DFT results

Q: What does r2SCAN on r2SCAN+rVV10 geometries give for a surface As atom (bonded to 2 Ga and In, and to Hf of the adsorbate; 0.5 Å below the adsorbate-free surface's top heavy atom) beside intact adsorbed HfCl4 on bare In0.5Ga0.5As(110) (coverage 0.69 per nm²) (remark: the alloy is an ordered stand-in)?
A: The ground-state partial charge on As from Bader analysis is -0.92 e and the Bader charge on As in the core-hole state, including the charge of the hole is -0.90 e.